Computed values

[HISS] TiIrP (space group F-43m), at 2 GPa: lowest Γ-point phonon frequency excluding acoustic modes (imaginary reported as negative) = 279.5 1/cm